monoclinic YSc4N5(100) (space group C2/m), 14.1 Å film by GGA-PBE => ionization energy 3.8 eV